r2SCAN run on tetragonal V3Ru2Au2 (I4/mmm), (001)-oriented surface finished: surface energy γ = 0.9 J/m^2